AuPd2Pt9 (P4/mmm, tetragonal), neutral Pd-on-Pt antisite defect (site 2 of 4), 24-atom host supercell by AM05 -> density of electronic states g(E) within roughly 0.4 eV on either side of the Fermi level 1.518 states/eV per atom
Ru2SrGeP (I4mm, tetragonal), Co substitutional on Ru, 1-in-10 replacement by HISS+SOC -> density of electronic states g(E) within roughly 0.4 eV on either side of the Fermi level 0.297 states/eV per atom